DFT results

According to SCAN, SiC (No. 187) (remark: doubtful: it includes the strain energy of another functional's geometry) has a ΔE relative to P3m1 of 1440 meV/atom.